Simulation summary

## ordered In0.5Ga0.5N (P3m1, no. 156), neutral N monovacancy (site 1 of 6), 36-atom supercell
DFT (PBEsol) results
mean radial displacement of the defect's first coordination shell (positive outward): -0.096 Å
greatest distance moved by any host atom: 0.161 Å